Computed values

crystal & symmetry & case & functional & remark & surface energy per unit area [J/m²] \\
\hline
MoPt2-type VPt2(010) surface & #71 & d_slab = 7.6 Å & r2SCAN meta-GGA & doubtful: it includes the strain energy of another functional's geometry & 2.88 \\
ordered Sc0.5In0.5N(11-20) surface & #166 & d_slab = 6.5 Å & DFT (PBE) & doubtful: it includes the strain energy of another functional's geometry & 1.95 \\